## hydroxylated monoclinic HfO2(-111) with terminal and bridging OH densities of 2.3 and 2.3 nm⁻² respectively, band of the umbrella of CH3 bonded to C (2 modes per cell) at the reacting site after the step O-H* + AlEt3 → O-AlEt2* + C2H6, cell area 1.3 nm²
r²SCAN+rVV10 results
remark: such values missed their lab check in r2SCAN+rVV10; the product may have lower forms
harmonic frequency ω of the band's lowest-frequency mode: 1373 cm⁻¹
ν̃_harm of the band's highest-wavenumber component: 1378 cm⁻¹

## bare (110)-oriented Mo, band of the skeletal bend at C bonded to three C and Ru (the 2nd highest in wavenumber of 3 such; 2 modes per cell) at the reacting site after the step Ru(dmbd)(CO)3 → Ru(dmbd)(CO)2* + CO* (dmbd = 2,3-dimethylbutadiene), cell area 1.1 nm²
r²SCAN+rVV10 results
remark: such values missed their lab check in r2SCAN+rVV10; the product may have lower forms
harmonic frequency ω of the band's lowest-frequency mode: 490 cm⁻¹
ν̃_harm of the band's highest-wavenumber component: 497 cm⁻¹